Computed values

| compound | space group | system | functional | remark | E_vac − EF [eV] |
|---|---|---|---|---|---|
| Ta2Si | I4/mcm | (100) surface, 15.3 Å film | r2SCAN+SOC | - | 3.83 |
| Rh8Cu | I4/mmm | (100) surface, d_slab = 8.0 Å | HSE06 | - | 4.21 |
| SbSeCl | P3m1 | 2D sheet, 4 ML | r2SCAN+D3(BJ) | doubtful | 4.36 |
| PdAu6In2 | C2/m | (001) surface, 8.0 Å film | r2SCAN+SOC | - | 5.01 |
| Ca2Pd3 | - | (110)-cut slab, around 9 angstroms thick, outermost calcium swapped out for lanthanum | optB88-vdW | - | 3.41 |
| Co2CuSn4 | R-3m | (10-11) surface, d_slab = 3.5 Å | r2SCAN+rVV10 | - | 4.38 |
| Fe4Co4Ni5 | I4/m | (100) surface, d_slab = 13.4 Å | r2SCAN | - | 4.24 |
| cubic CrN | - | (001) surface, d_slab = 18.2 Å | r2SCAN+rVV10 | not the ground state | 3.78 |
| Mo3Ge2Si4 | I4/mmm | (001) surface, 11.9 Å film | BEEF-vdW | - | 4.78 |
| Ru3Rh2CoAl6 | Immm | (001) surface, d_slab = 18.8 Å | WC | - | 4.69 |
| RhAu4 | I4/m | (110) surface, d_slab = 13.5 Å | r2SCAN | - | 5.17 |
| Ba4Ga | I4/m | (101) surface, 11.6 Å film | r2SCAN+rVV10 | - | 2.37 |
| BaAu2Sn2 | P4/nmm | (100) surface, d_slab = 7.1 Å | PBEsol | - | 3.82 |
| TiNbMnRu | - | (110)-cut slab, around 9 angstroms thick, outermost manganese swapped out for cobalt | PBEsol | - | 4.53 |
| SrCa2Al | P4/mmm | (110) surface, 10.7 Å film | vdW-DF3-opt2 | - | 2.97 |
| TaCoCuAl | P4mm | (110) surface, d_slab = 8.0 Å | HSE06 | - | 4.44 |
| In8Sn3 | C2/m | (110) surface, d_slab = 13.0 Å | r2SCAN+D3(BJ)-ATM | - | 4.03 |
| Zr2AuZn | P4/mmm | (110) surface, 8.7 Å film | r2SCAN | - | 3.86 |
| SrAg2Zn2 | P4/nmm | (100) surface, 4.5 Å film | PBEsol | - | 3.54 |
| Pt4AgZn5 | P4/mmm | (110) surface, d_slab = 8.0 Å | HSE06 | doubtful | 4.57 |
| NbW2 | Cmmm | (100) surface, d_slab = 9.6 Å | r2SCAN+rVV10 | - | 4.31 |
| CoS2Cl2 | C2/m | (001) surface, d_slab = 7.0 Å | LDA | - | 5.74 |
| AlB2 | P6/mmm | (11-20) surface, d_slab = 7.5 Å | WC | - | 4.93 |
| PdGaAl | I4mm | (100) surface, d_slab = 6.7 Å | r2SCAN | - | 4.69 |
| V5Se2S2 | C2/m | (001) surface, 19.3 Å film | r2SCAN | - | 3.72 |
| ScRu4Sn3 | I4/mmm | (100) surface, d_slab = 11.2 Å | HSE06 | - | 4.47 |
| Mn5Ga6 | Immm | (001) surface, d_slab = 11.8 Å | HSE06 | - | 4.29 |
| Sr2Ga2Ge | C2/m | (010) surface, d_slab = 4.2 Å | PBEsol | - | 2.88 |
| Sc2ZnAl | P4/mmm | (110) surface, 4.7 Å film | r2SCAN | - | 3.62 |
| CmAs | Fm-3m | (001) surface, 8.7 Å film | optB86b-vdW+SOC | - | 3.88 |
| Y2CI2 | - | Hf on the Y site in a sheet, 1/14 substitution | HISS | doubtful | 4.32 |
| CaZn | R-3m | (11-20) surface, d_slab = 8.7 Å | PBEsol | - | 3.29 |